First-principles data

Formula & Method & Result \\
\hline
Fm-3m Ag(111) on I4/mmm Ba2PbO4(110), fit 3 & r2SCAN+rVV10 & smallest cross-interface atomic separation 2.22 Å; interface dipole 0.184 eV \\
orthorhombic Bi2TeO6 (010) with a tetragonal Ir3Si (001) overlayer & r2SCAN+rVV10 & smallest cross-interface atomic separation 1.69 Å; interface dipole -0.515 eV \\
rhombohedral BaGeF6 (11-20) with a MoSi2-type TaNi2 (001) overlayer & r2SCAN+rVV10 & smallest cross-interface atomic separation 2.11 Å; interface dipole 0.921 eV \\
cubic Si (111) with a monoclinic LaNbO4 (110) overlayer, fit 2 & r2SCAN+rVV10 & smallest cross-interface atomic separation 1.68 Å \\